DFT results

We ran HSE06-D3(BJ)//r²SCAN+rVV10 on the reaction O-H* + HfCl4 → O-HfCl3* + HCl at a full inhibitor layer of methanethiol (bound by MeSH + OH* → CH3S* + H2O; 3.3 per nm²) on a-HfO2 (6.7 OH/nm²) (1.19 nm² cell) (remark: not checked against measurements; one patch of a glass that a learned potential made) and found that its apparent barrier (transition state vs. separated reactants) is -1.31 eV, its Ea from the adsorbed state is 0.47 eV, its shift of the transition-state energy by the inhibitor, inhibited less uninhibited surface, each at its best site is 0.46 eV, its adsorbed-product state energy with respect to the isolated reactants is -1.81 eV and its reaction energy from the separated reactants to the separated products is -1.32 eV.
We ran r²SCAN+rVV10 on the reaction RuO4 → RuO4* (between the inhibitors) at a full inhibitor layer of butanoic acid (bound by nPrCOOH → C4H7O2* + ½ H2; 6.3 per nm²) on clean ruthenium (0001) surface (1.57 nm² cell) (remark: not checked against measurements; the inhibitors move aside, over an unknown barrier; the top may be a constrained point on the way into the layer) and found that its apparent barrier (transition state vs. separated reactants) is 1.70 eV.
We ran HSE06-D3(BJ)//r²SCAN+rVV10 on the reaction O-H* + MoCl5 → O-MoCl4* + HCl at a full inhibitor layer of (dimethylamino)dimethyl(octyl)silane (bound by SiMe2(nOct)(NMe2) + H* → SiC10H23* + C2H7N; 2.8 per nm²), less one molecule per cell, on a-SiO2 (4.1 OH/nm²) (1.45 nm² cell) (remark: not checked against measurements; one patch of a glass that a learned potential made; the reference layer relaxed to a lower form; the slab has a lower form) and found that its apparent barrier (transition state vs. separated reactants) is -0.11 eV, its Ea from the adsorbed state is 0.65 eV, its shift of the transition-state energy by the inhibitor, inhibited less uninhibited surface, each at its best site is 0.40 eV, its adsorbed-product state energy with respect to the isolated reactants is -0.14 eV and its reaction energy from the separated reactants to the separated products is -0.30 eV.
We ran r²SCAN+rVV10 on the reaction O-H* + WCl5 → O-WCl4* + HCl on TiN(111) ending in a complete oxygen layer at the would-be nitrogen sites, with every third O atom bonded to H (0.93 nm² cell) (remark: this method missed its lab check on barriers; a lower path may exist; other bonds change too) and found that its apparent barrier (transition state vs. separated reactants) is -0.45 eV.
When the reaction [C2H3O2]* + CoCp(CO)2 → [C2H3O2]Co(C5H5)(CO)* + CO (CoCp(CO)2 = dicarbonyl(cyclopentadienyl)cobalt) at a full inhibitor layer of acetic acid (bound by AcOH → C2H3O2* + ½ H2; 6.7 per nm²), less one molecule per cell, on clean copper (111) surface (1.48 nm² cell) is calculated with r²SCAN+rVV10 (remark: not checked against measurements; its electronic state is in doubt), the apparent barrier (transition state vs. separated reactants) is 1.09 eV and the Ea from the adsorbed state is 1.79 eV.
We ran r²SCAN+rVV10 on the reaction MoO2Br2 → MoO2Br* + Br* at a full inhibitor layer of (dimethylamino)trimethylsilane (bound by SiMe3(NMe2) → SiC5H14N* + ½ H2; 2.0 per nm²) on clean tungsten (110) surface (1.48 nm² cell) (remark: not checked against measurements; a higher saddle may lie on the way) and found that its apparent barrier (transition state vs. separated reactants) is -4.30 eV, its Ea from the adsorbed state is 0.37 eV and its shift of the transition-state energy by the inhibitor, inhibited less uninhibited surface, each at its best site is 1.26 eV.